Computed values

crystal & symmetry & case & functional & cubic forces at classical thermal displacements percent of harmonic & four phonon percent of heat carrying phonons scattering & tunnelling percent of conductivity \\
\hline
Ag$_2$In$_2$SeS$_3$ & C2, No. 5 & temperature: 300 K & r2SCAN+rVV10 & 24 & 39 & 23 \\